Simulation summary

Compound & Space group & System & Functional & Remark & Isotropic ⁷³Ge hyperfine coupling a [MHz] & Axial ⁷³Ge hyperfine coupling b (A∥ = a + 2b) [MHz] \\
\hline
diamond-cubic germanium & No. 227 & Co at a substitutional site, at the measured lattice, charge -1, spin 1, about C3v symmetry, nucleus: Ge with 4 Ge at 2.45 to 2.46 Å, 6.14 Å from the atom with the most spin, mean of 3 alike & DD-PBE0 on HSE06 geometries & a mean over unlike nuclei or directions; sensitive to the k-mesh; the isotropic part lacks core polarization & -3.38 & 0.13 \\
rutile GeO2 & P42/mnm & Si on Ge's site next to a vacancy of O, charge +1, spin 1/2, about C2v symmetry, nucleus: Ge with 6 O at 1.87 to 1.91 Å, 3.42 Å from the atom with the most spin, mean of 4 alike & HSE06 hybrid DFT & this charge is never the stable one; the isotropic part lacks core polarization & -11.2 & -0.30 \\
cubic yttrium(III) oxide & No. 206 & Ge-on-Y substitution complexed with a N-on-O substitution, charge +3, spin 1/2, on the Y site with 6 O at a mean 2.28 Å, about C1 symmetry, nucleus: Ge with 4 O at 1.85 to 1.94 Å and 1 N at 1.90 Å, part of the defect, 1.9 Å from the atom with the most spin & HSE06 hybrid DFT & the isotropic part lacks core polarization & 22.5 & 0.52 \\
zinc-blende Si$_{0.5}$Ge$_{0.5}$ & - & Mn interstitial defect, an ordered alloy, charge 0, spin 3/2, about C3v symmetry, nucleus: Ge with 4 Si at 2.38 to 2.40 Å, 4.9 Å from the atom with the most spin & HSE06 hybrid DFT & the ground state is unsure; the isotropic part lacks core polarization & -3.65 & -0.42 \\